First-principles data

Q: What does r2SCAN+rVV10 with HSE06 band edges give for Pd3Sn(100) [Pm-3m]/As2Te3(100) [C2/m] (remark: this method failed a lab check: a barrier's change between two metals on one substrate)?
A: The Schottky barrier Φ_n is 0.59 eV and the Schottky barrier Φ_p is 0.07 eV.

Q: What does r2SCAN+rVV10 with HSE06 band edges give for wolframite-structured MgWO4(−111) covered by Zn(0001)?
A: The Schottky barrier Φ_n is 0.46 eV.